Computed values

compound; space group; theory; remark; ΔH_mix relative to V₂Se (P4/nmm) and V₂Te (P4/nmm) [meV atom⁻¹]
V₈TeSe₃; I4mm; HSEsol; doubtful: it includes the strain energy of another functional's geometry; 4.229